Calculated properties

- CdHgSTe (space group R3m): PBEsol formation enthalpy -0.29 eV per atom